Computed values

At the DFT (LDA) level, the (001) surface of Ca8Mg2Rh (C2/m) (13.4 Å film) (remark: doubtful: it includes the strain energy of another functional's geometry) shows an E$_{surf}$ of 0.6 J/m2.
At the PET-MAD-S 1.6 (machine-learned potential) level, the tetragonal RhAg$_{3}$Zn$_{4}$(110) surface (#123) (8.6 Å film) shows an E$_{surf}$ of 1.2 J/m2.
According to SevenNet-0 (machine-learned potential), the orthorhombic Rb$_{2}$PdF$_{3}$Br(110) surface (#38) (9.0 Å film) (remark: doubtful: the cells may differ in a second way, such as a distortion that only some of them made, so their differences needn't come from the stated change) has an E$_{surf}$ of 0.2 J/m2.
According to SevenNet-l3i5 (machine-learned potential), the (100) surface of BaRu2O6 (Pbam) (6.0 Å film) has an E$_{surf}$ of 0.7 J/m2.
According to DFT (r2SCAN), the orthorhombic MoPtPd(110) surface (#44) (11.2 Å film) has an E$_{surf}$ of 2.1 J/m2.
According to DFT (r2SCAN), the trigonal Ru$_{2}$RhCo$_{3}$(11$\bar{2}$0) surface (#156) (3.9 Å film) (remark: doubtful) has an E$_{surf}$ of 2.7 J/m2.
At the hybrid DFT (HSE06) level, the (11-20) surface of Cd3Zn2S2Se3 (R3m) (8.2 Å film) shows an E$_{surf}$ of 0.3 J/m2.
According to DFT (r2SCAN), the tetragonal Ba$_{4}$SrZn$_{5}$(110) surface (#123) (11.2 Å film) has an E$_{surf}$ of 0.5 J/m2.
According to BLYP, the orthorhombic TiWB$_{2}$(010) surface (#26) (9.0 Å film) (remark: doubtful: it includes the strain energy of another functional's geometry) has an E$_{surf}$ of 3.0 J/m2.
At the DFT (r2SCAN) level, the (100) surface of UNCl (P4/nmm) (7.6 Å film) (remark: doubtful: it includes the strain energy of another functional's geometry) shows an E$_{surf}$ of 0.8 J/m2.
According to DFT (r2SCAN), the (10-10) surface of CsK2At3 (P-3m1) (13.5 Å film) has an E$_{surf}$ of 0.3 J/m2.
At the DFT (PBEsol) level, the hexagonal CsVI$_{3}$(10$\bar{1}$0) surface (#194) (20.7 Å film) (remark: not the ground state) shows an E$_{surf}$ of 0.1 J/m2.
At the HSEsol level, the hexagonal Fe$_{6}$SiGe$_{2}$(10$\bar{1}$0) surface (#189) (16.7 Å film) (remark: doubtful: it includes the strain energy of another functional's geometry) shows an E$_{surf}$ of 1.5 J/m2.
According to PET-OMat-S (machine-learned potential), the tetragonal Co$_{2}$Pt$_{2}$Ni$_{3}$(001) surface (#139) (12.2 Å film) has an E$_{surf}$ of 1.7 J/m2.
According to PET-OMat-S (machine-learned potential), the (11-20) surface of WC-type ZrSe (P-6m2) (10.6 Å film) has an E$_{surf}$ of 1.1 J/m2.
At the hybrid DFT (HSE06) level, the perovskite bismuth indate(100) surface (#33) (11.9 Å film) shows an E$_{surf}$ of 0.8 J/m2.